First-principles data

Q: What does r2SCAN meta-GGA give for Zn6PdBa2 (P-3m1)?
A: The reflectance (450 nm) is 58 %, the reflectance (550 nm) is 63 %, the reflectance (633 nm) is 67 % and the reflectance (650 nm) is 67 %.

Task: estimate the r2SCAN meta-GGA result for Al8Sc3Ca (P3m1).
Answer: reflectance (450 nm) 54 %, reflectance (550 nm) 57 %, reflectance (633 nm) 58 % and reflectance (650 nm) 58 %

Task: estimate the r2SCAN meta-GGA result for CaZnAl (R-3m).
Answer: reflectance (450 nm) 56 %, reflectance (550 nm) 65 %, reflectance (633 nm) 70 % and reflectance (650 nm) 71 %

Task: estimate the r2SCAN meta-GGA result for CuRhHf2 (P4/mmm).
Answer: reflectance (450 nm) 37 %, reflectance (550 nm) 50 %, reflectance (633 nm) 57 % and reflectance (650 nm) 58 %

Q: What does r2SCAN meta-GGA give for Cu2Pd6Sb (C2/m)?
A: The reflectance (450 nm) is 51 %, the reflectance (550 nm) is 60 %, the reflectance (633 nm) is 65 % and the reflectance (650 nm) is 66 %.

Q: What does r2SCAN meta-GGA give for SnCdLi2 (F-43m)?
A: The reflectance (450 nm) is 60 %, the reflectance (550 nm) is 52 %, the reflectance (633 nm) is 51 % and the reflectance (650 nm) is 52 %.

Task: estimate the r2SCAN meta-GGA result for Sn2AgPdLa (P4/nmm).
Answer: reflectance (450 nm) 43 %, reflectance (550 nm) 49 %, reflectance (633 nm) 51 % and reflectance (650 nm) 52 %

Q: What does r2SCAN+rVV10 give for InGeTe3 (P2_1/m)?
A: The reflectance (450 nm) is 46 %, the reflectance (550 nm) is 46 %, the reflectance (633 nm) is 44 % and the reflectance (650 nm) is 44 %.

Task: estimate the r2SCAN meta-GGA result for In5ZnSc2 (Amm2).
Answer: reflectance (450 nm) 58 %, reflectance (550 nm) 66 %, reflectance (633 nm) 67 % and reflectance (650 nm) 68 %

Task: estimate the r2SCAN meta-GGA result for Zn6Au3Ba2 (P-62m).
Answer: reflectance (450 nm) 63 %, reflectance (550 nm) 69 %, reflectance (633 nm) 69 % and reflectance (650 nm) 69 %

Task: estimate the r2SCAN meta-GGA result for Cu6HfSc5 (Cmmm).
Answer: reflectance (450 nm) 31 %, reflectance (550 nm) 39 %, reflectance (633 nm) 46 % and reflectance (650 nm) 48 %

Q: What does r2SCAN meta-GGA give for CuMg3Y2 (P6_3/mmc)?
A: The reflectance (450 nm) is 49 %, the reflectance (550 nm) is 47 %, the reflectance (633 nm) is 60 % and the reflectance (650 nm) is 62 %.